Calculated properties

We ran LAK ΔSCF on r2SCAN geometries on a Zn atom (neighbours O at 1.86, 1.94, 2.05 and 2.12 Å; nearest metal Zn at 2.71 Å; 2.72 Å from the defect) at an O vacancy (charge +2; the missing O was bonded to 2 In, 1 Ga and 1 Zn; nearest metals In at 2.1 Å, Ga at 2.4 Å, In at 2.7 Å, Zn at 2.7 Å and In at 3.5 Å) in amorphous In-Ga-Zn oxide (In:Ga:Zn = 2:1:1) (remark: not checked against measurements; a learned potential made the glass; without the cell's charged background, about 0.2 eV higher per unit of positive charge) and found that its core-level Zn 2p binding-energy shift (relative to its element's mean in the defect-free film) is -0.12 eV. We ran HSE06 ΔSCF on r2SCAN geometries on a Zn atom (neighbours O at 1.93, 1.95 and 1.96 Å; H at 1.73 Å; nearest metal Zn at 3.00 Å; 1.73 Å from the defect) at an O vacancy holding one H (charge -1; as H on metal; the missing O was bonded to 2 In and 2 Zn; nearest metals Zn at 2.0 Å, In at 2.0 Å, Zn at 2.2 Å, In at 2.4 Å and Zn at 3.1 Å) in a-In–Ga–Zn–O with cation ratio In:Ga:Zn = 5:1:6 (remark: not checked against measurements; a learned potential made the glass; it may ionize in a larger cell; metals trap two of the electrons, and in HSE06 such forms are almost never as stable as charge +1; without the cell's charged background, about 0.2 eV higher per unit of positive charge) and found that its core-level Zn 2p binding-energy shift (relative to its element's mean in the defect-free film) is 0.03 eV. When a Zn atom (neighbours O at 2.03, 2.04, 2.18 and 2.44 Å; H at 1.63 Å; nearest metal Zn at 3.00 Å; 1.63 Å from the defect) at two interstitial H from a split H2 (charge 0; as one H on metal and a hydroxyl; the metals nearest to either H are Zn at 1.6 Å, Zn at 2.3 Å, Zn at 2.4 Å, Zn at 2.4 Å and Zn at 2.6 Å) in amorphous In-Zn-O with In:Zn = 1:3 is calculated with LAK ΔSCF on r2SCAN geometries (remark: not checked against measurements; a learned potential made the glass), the core-level Zn 2p binding-energy shift (relative to its element's mean in the defect-free film) is 0.20 eV. When a Zn atom (bonded to 5 O at 1.89 to 2.25 Å; 3.0 Å from the defect's centre; 1.1 Å into the amorphous In3GaZn2O8 from the interface) at an O vacancy with added NH (charge +6; 0.7 Å into the amorphous In3GaZn2O8 from the interface) in a stack of amorphous HfO2 on amorphous In3GaZn2O8 is calculated with PBEsol ΔSCF on HSE06 geometries (remark: atoms' shifts narrowly missed their lab check; one small model of the interface; includes a wider rearrangement of the stack; atoms move off their sites; the passivant doesn't stay bonded at the defect; a lower structure may be missing), the core-level Zn 2p binding-energy shift (relative to the mean line inside the amorphous In3GaZn2O8 without the defect) is 1.17 eV, the initial-state part of the Zn 2p shift (relative to the mean line inside the amorphous In3GaZn2O8 without the defect) is 1.17 eV and the final-state (screening) part of the Zn 2p shift (relative to the mean line inside the amorphous In3GaZn2O8 without the defect) is 0.00 eV. We ran HSE06 ΔSCF on r2SCAN geometries on a Zn atom (with a share of the trapped electrons; neighbours O at 1.94 and 1.97 Å; nearest metal Ga at 2.49 Å; 1.16 Å from the defect) at an O vacancy with one H 3.6 Å away (charge -1; as H on metal; the missing O was bonded to 1 Ga and 3 Zn; the metals nearest to the vacant site are Zn at 1.2 Å, Ga at 1.6 Å, Zn at 2.4 Å, Ga at 3.0 Å and Ga at 3.5 Å) in a-In–Ga–Zn–O with cation ratio In:Ga:Zn = 1:3:2 (remark: not checked against measurements; a learned potential made the glass; metals trap two of the electrons, and in HSE06 such forms are almost never as stable as charge +1; without the cell's charged background, about 0.2 eV higher per unit of positive charge) and found that its core-level Zn 2p binding-energy shift (relative to its element's mean in the defect-free film) is 0.30 eV. We ran LAK ΔSCF on r2SCAN geometries on a Zn atom (with a share of the trapped electrons; neighbours O at 1.94, 2.00 and 2.03 Å; nearest metal Zn at 2.45 Å; 1.77 Å from the defect) at an O vacancy (charge 0; the missing O was bonded to 4 Zn; nearest metals Zn at 1.6 Å, Zn at 1.8 Å, Zn at 1.8 Å, Zn at 2.9 Å and Zn at 3.1 Å) in a-In–Ga–Zn–O with cation ratio In:Ga:Zn = 1:3:6 (remark: not checked against measurements; a learned potential made the glass) and found that its core-level Zn 2p binding-energy shift (relative to its element's mean in the defect-free film) is -0.28 eV. We ran LAK ΔSCF on r2SCAN geometries on a Zn atom (with a share of the trapped electrons; neighbours O at 1.97, 2.03 and 2.28 Å; nearest metal Ga at 2.36 Å; 2.78 Å from the defect) at interstitial H (charge -1; as a hydroxyl; nearest metals Zn at 2.2 Å, Ga at 2.2 Å, In at 2.7 Å, Zn at 2.8 Å and Ga at 3.1 Å) in a-In–Ga–Zn–O with cation ratio In:Ga:Zn = 1:2:1 (remark: not checked against measurements; a learned potential made the glass; metals trap two of the electrons, and in HSE06 such forms are almost never as stable as charge +1; without the cell's charged background, about 0.2 eV higher per unit of positive charge) and found that its core-level Zn 2p binding-energy shift (relative to its element's mean in the defect-free film) is -0.06 eV. When a Zn atom (bonded to 4 O at 1.88 to 2.02 Å; 1.5 Å from the defect's centre; 2.3 Å into the amorphous In3GaZn2O8 from the interface) at an In vacancy with added H (charge -2; 2.3 Å into the amorphous In3GaZn2O8 from the interface) in a stack of amorphous Al2O3 film on amorphous In3GaZn2O8 is calculated with HSE06 ΔSCF (remark: atoms' shifts narrowly missed their lab check; one small model of the interface; includes a wider rearrangement of the stack; atoms move off their sites), the core-level Zn 2p binding-energy shift (relative to the mean line inside the amorphous In3GaZn2O8 without the defect) is -0.53 eV. We ran HSE06 ΔSCF on r2SCAN geometries on a Zn atom (neighbours O at 1.95, 2.00 and 2.32 Å; H at 1.56 Å; nearest metal Zn at 2.77 Å; 1.56 Å from the defect) at an O vacancy holding one H (charge -1; as H on metal; the missing O was bonded to 1 Ga and 2 Zn; nearest metals Zn at 1.5 Å, Ga at 1.6 Å, Zn at 1.9 Å, Ga at 3.2 Å and Zn at 3.2 Å) in amorphous Ga-Zn-O with Ga:Zn = 1:2 (remark: not checked against measurements; a learned potential made the glass; metals trap two of the electrons, and in HSE06 such forms are almost never as stable as charge +1; without the cell's charged background, about 0.2 eV higher per unit of positive charge) and found that its core-level Zn 2p binding-energy shift (relative to its element's mean in the defect-free film) is -0.17 eV. When a Zn atom (neighbours O at 1.91, 2.02, 2.09, 2.10 and 2.37 Å; nearest metal In at 2.99 Å) in a-In–Ga–Zn–O with cation ratio In:Ga:Zn = 4:1:1 (defect-free, quenched sample 5) is calculated with LAK ΔSCF on r2SCAN geometries (remark: not checked against measurements; a learned potential made the glass), the core-level Zn 2p binding-energy shift (relative to its element's mean in the defect-free film) is -0.18 eV. When a Zn atom (neighbours O at 1.96, 2.00, 2.03 and 2.04 Å; nearest metal Zn at 2.60 Å; 2.56 Å from the defect) at interstitial H (charge +1; as a hydroxyl; nearest metals Zn at 2.5 Å, Zn at 2.6 Å, Zn at 2.6 Å, Zn at 2.7 Å and Zn at 2.9 Å) in amorphous In-Zn-O with In:Zn = 1:2 is calculated with HSE06 ΔSCF on r2SCAN geometries (remark: not checked against measurements; a learned potential made the glass; without the cell's charged background, about 0.2 eV higher per unit of positive charge), the core-level Zn 2p binding-energy shift (relative to its element's mean in the defect-free film) is 0.38 eV. We ran LAK ΔSCF on r2SCAN geometries on a Zn atom (with a share of the trapped electrons; neighbours O at 1.96, 1.98 and 1.99 Å; nearest metal Zn at 2.34 Å; 4.86 Å from the defect) at interstitial H (charge -1; as a hydroxyl; nearest metals Zn at 2.3 Å, Zn at 2.3 Å, Zn at 2.6 Å, In at 2.6 Å and In at 2.6 Å) in amorphous In-Zn-O with In:Zn = 1:5 (remark: not checked against measurements; a learned potential made the glass; metals trap two of the electrons, and in HSE06 such forms are almost never as stable as charge +1; without the cell's charged background, about 0.2 eV higher per unit of positive charge) and found that its core-level Zn 2p binding-energy shift (relative to its element's mean in the defect-free film) is -0.13 eV.